| crystal | space group | system | method | remark | valence band maximum below the vacuum level [eV] | experiment |
|---|---|---|---|---|---|---|
| NaSbS2 | - | (001)-oriented film, about 11 Å thick, with Ag for the outermost Na | PBEsol | - | 5.1 | - |
| WMoSTe3 | P2_1/m | atomically thin sheet, 1 layer | rev-vdW-DF2 | doubtful | 5.4 | - |
| nickel zinc oxide (Ni4ZnO5) | C2/m | (100) surface, 12.8 Å film | HSE06 | not the ground state; doubtful | 6.2 | - |
| lead cadmium telluride (Pb4CdTe5) | C2/m | (100) surface, 7.7 Å film | vdW-DF | - | 4.5 | - |
| LiN3 | R-3m | (11-20) surface, 6.5 Å film | WC | - | 6.2 | - |
| strontium silver tantalum sulfide (SrAgTaS4) | P2_1/m | (100) surface, 11.8 Å film | rev-vdW-DF2 | - | 5.9 | - |
| Ga3N2P(11-20) surface | P3m1 | 10.2 Å film | r²SCAN | - | 4.8 | - |
| Bi2O2Se(001) surface | C2/c | 8.6 Å film | HISS | - | 6.6 | Bi2O2Se (I4/mmm): ionisation energy 5.1 eV (n-type, valence band level) |
| CoPS(001) surface | P2_1/c | 13.3 Å film | vdW-DF3-opt1 | - | 5.2 | - |
| Cd5Se2Te3(100) surface | Imm2 | 9.0 Å film | PBEsol | - | 5.4 | - |
| indium nickel oxide (InNiO3) | R3c | (11-20) surface, 7.8 Å film | HISS | - | 7.9 | - |
| Bi2Sb2S3Te3 | - | sheet | HISS | - | 5.8 | - |
| titanium vanadium oxide (Ti2VO6) | Pnnm | (100) surface, 9.3 Å film | HSE06 | - | 6.3 | - |
| Pt2S3Se | P2_1/m | atomically thin sheet, 2 layers | LDA | - | 5.7 | - |
| cadmium zinc oxide (CdZn2O3) | I-4m2 | (100) surface, 9.9 Å film | r2SCAN+D4 | - | 5.8 | - |
| indium titanium oxide (In2Ti2O7) | C2/m | (110) surface, 5.2 Å film | HSE06 | - | 8.1 | - |
| rubidium cadmium indium chloride (RbCdInCl6) | P312 | (11-20) surface, 10.0 Å film | HISS | - | 8.9 | - |
| InMnF3 | Ama2 | (100) surface, 8.1 Å film | PBEsol | not the ground state | 5.0 | - |
| beryllium copper bromide (BeCu2Br4) | I-42m | (100) surface, 14.0 Å film | r2SCAN+SOC | - | 5.8 | - |
| SnZnSSe | - | substitutional indium impurity at the zinc site in a sheet, 1 in 9 | HSE06 | doubtful: the k-mesh, or the interpolation on it, may be too coarse | 4.3 | - |
| RbPS3(110) surface | Immm | 10.7 Å film | LDA | - | 5.2 | - |
| MgCu2SiSe4 | I-42m | (100) surface, 11.3 Å film | PBEsol | - | 5.7 | - |
| Li2EuGeS4 | I-42m | (100) surface, 13.0 Å film | PBEsol | - | 4.5 | - |
| intermetallic Sr2Sn(001) surface | Pnma | 5.0 Å film | HSE06 | - | 2.0 | - |